Simulation summary

PBEsol against the same mixture relaxed again gives orthorhombic SrAu₂Ga (Pnma) (compare: mixture) a PBEsol energy relative to the mixture of competing phases of 16 meV atom⁻¹.